Computed values

| compound | symmetry | case | method | remark | result |
|---|---|---|---|---|---|
| CrRh$_5$ | No. 8 | - | MS-PBEl | - | DOS within ~0.4 eV of E$_F$ 1.159 states/eV per atom |
| Nb$_5$S$_2$ | No. 139 | neutral interstitial O, 35-site supercell | DFT-r2SCAN | - | DOS within ~0.4 eV of E$_F$ 0.618 states/eV per atom |
| NiZnAl4 | I41/amd | - | DFT (LDA) | doubtful: it includes the strain energy of another functional's geometry | formation energy from the elements -0.26 eV per atom |
| TiNb$_2$Si$_6$ | No. 21 | - | DFT-PBEsol | - | aggregate shear-wave velocity V$_S$ 5.221 km s⁻¹; θ$_D$^el 707.4 K |
| Rb$_2$NaNbOF$_5$ | No. 107 | neutral F vacancy (4-fold site), 30-site supercell | HSEsol | doubtful: the average over energy may be far from the value at the Fermi level itself, and can even change the other way | DOS within ~0.4 eV of E$_F$ 0.206 states/eV per atom |
| MgInAl(100) slab | No. 129 | slab thickness = 10.8 Å | r2SCAN+rVV10 | - | surface formation energy 0.77 J/m² |
| HfNb$_2$CN$_2$ | No. 107 | F-on-C substitution, 1-in-5 replacement | PET-MAD-S 1.6 (machine-learned potential) | - | substitution energy E$_{sub}$ -1.34 eV |
| ZrNb$_2$Mo(110) slab | No. 123 | slab thickness = 6.8 Å | MACE-MPA-0 (machine-learned potential) | - | surface formation energy 1.99 J/m² |
| Ag2HgGeSSe3 | Cm | Bi substituting for Ge, 1 in 4 | optB88-vdW | - | calculated energy separation between the highest filled and lowest empty states 0.000 eV |
| CuAg2InTiSe4 | P-42m | - | WC | doubtful: it includes the strain energy of another functional's geometry | mixing energy relative to Ag$_3$InTiSe$_4$ and Cu$_3$InTiSe$_4$ in the P-43m structure -20.09 meV/atom |
| HfCrP(001) slab | No. 62 | slab thickness = 14.9 Å | DFT-r2SCAN | doubtful | work function 3.94 eV |
| ZnSbI | No. 11 | - | MACE-MPA-0+D3(BJ) (machine-learned potential) | - | volume 32.9 Å^3/atom |
| Ta$_2$Mo$_5$C$_3$N$_4$ | No. 187 | P-on-C substitution (next to 3 Mo and 3 Ta), 16.7% P doping | DFT-HSE06 | - | DOS within ~0.4 eV of E$_F$ 0.327 states/eV per atom |
| BaMnP$_2$S$_8$(11-20) slab | No. 147 | slab thickness = 8.7 Å | HSEsol | doubtful | net spin moment 0.25 Bohr magnetons per atom |
| Ag2Sn3SiAs6 | P1 | - | DFT-r2SCAN | - | formation energy from the elements -0.04 eV per atom |
| LaScNi$_{10}$ | No. 47 | - | DFT-HSE06 | - | DOS within ~0.4 eV of E$_F$ 0.312 states/eV per atom; spin polarization ratio near the Fermi energy -17.27 %; largest local magnetic moment (spin contribution) 0.882 μB |
| Fe$_3$B$_2$ | No. 127 | - | DFT-r2SCAN | doubtful | Voigt–Reuss–Hill shear modulus 159.8 GPa; E$_{VRH}$ 389.8 GPa; elastic modulus C$_{11}$ 457.0 GPa; elastic modulus C$_{12}$ 122.3 GPa; elastic modulus C$_{13}$ 148.5 GPa; elastic modulus C$_{33}$ 344.3 GPa |
| Cs$_3$Ag$_2$Cl$_3$Br$_2$ | No. 139 | - | LAK | doubtful: it includes the strain energy of another functional's geometry | formation energy from the elements -1.65 eV per atom |
| BiAlTe$_3$(001) slab | No. 11 | slab thickness = 21.4 Å | HISS+SOC | - | calculated direct band gap 0.246 eV |
| Ag$_5$CuAu$_2$ | No. 25 | - | MACE-MPA-0 (machine-learned potential) | - | aggregate shear-wave velocity V$_S$ 1.482 km s⁻¹; θ$_D$^el 192.3 K |
| Sc$_2$TiO$_5$(001) slab | No. 63 | slab thickness = 15.0 Å | vdW-DF3-opt1 | doubtful: it includes the strain energy of another functional's geometry | surface formation energy 1.26 J/m² |
| VMoSi2Ge2 | Aem2 | - | AM05 | doubtful: it includes the strain energy of another functional's geometry | mixing energy relative to VMoGe$_4$ and VMoSi$_4$ in the Cmme structure 25.32 meV/atom |
| BiInSb$_6$Te$_{12}$ | No. 1 | Cd-on-Sb substitution (site 4 of 6), 1-in-12 replacement | MS0 | doubtful: it includes the strain energy of another functional's geometry | substitution energy E$_{sub}$ -0.06 eV |
| Ba$_2$SrHf$_2$O$_7$ | No. 139 | neutral Ba vacancy, supercell size: 24 atoms, reference: pure elements | r2SCAN+D3(BJ)-ATM | doubtful: it includes the strain energy of another functional's geometry | formation energy 9.34 eV |
| Hf2SnSe5Te | Cm | sheet, 1 layer | rVV10 | - | calculated E$_g$ 0.00 eV |
| copper(III) oxide | No. 65 | - | HSEsol | - | largest local magnetic moment (spin contribution) 1.002 μB |
| ZrPt$_6$Ag | No. 123 | - | DFT-r2SCAN | - | DOS within ~0.4 eV of E$_F$ 0.748 states/eV per atom |
| CuZnTe$_2$ | No. 156 | - | HSEsol | - | calculated E$_g$ 0.00 eV |
| RuIr2Co9 | P-6m2 | Fe substituting for Co (site 5 of 5), 11.1% Fe | DFT-r2SCAN | - | DOS within ~0.4 eV of E$_F$ 0.952 states/eV per atom; spin polarization ratio near the Fermi energy -38.88 %; total magnetization of the cell 17.5 μB; largest local magnetic moment (spin contribution) 2.448 μB |
| ErSeO$_3$Cl(010) slab | No. 62 | slab thickness = 6.9 Å | DFT-PBEsol | - | surface formation energy 0.36 J/m² |
| MgBeZnTe$_3$(11-20) slab | No. 156 | slab thickness = 8.5 Å | MS0 | - | E$_{vac}$ − E$_{CBM}$ 2.97 eV |
| Ga4NAsPSb | C2 | - | DFT-PBEsol | - | volume 19.6 Å^3/atom |